crystal; symmetry; theory; remark; result
Zr5Mn3; No. 123; r2SCAN; -; "reflectance at 589 nm 54.35 %; refractive index at 589 nm 3.972; extinction coefficient at 589 nm 3.176; refractive index at 193 nm 1.026; extinction coefficient at 193 nm 2.791"
HfSnS2Se2; No. 164; rev-vdW-DF2; -; "density 6.027 g/cm³; mean distance to the nearest neighbour 2.636 Å; lattice constant a 3.712 Å; lattice constant c 11.99 Å; mean distance from the Hf site to its 6 nearest neighbours 2.669 Å"
Ti2N2O; No. 36; PBEsol; doubtful; hole mass (harmonic mean over directions) 1.901 m_e
Rb2TlRuF6; No. 225; r2SCAN; doubtful: the average over energy may be far from the value at the Fermi level itself, and can even change the other way; density of states within about 0.2 eV of the Fermi level 0.827 states/eV per atom